Simulation summary

Calculations on tetragonal lanthanum zinc niobium nitride LaZn2NbN4 (I-42m) with DFT (r2SCAN) yield a shear modulus of 47 GPa and a Young's modulus (Y) of 125 GPa.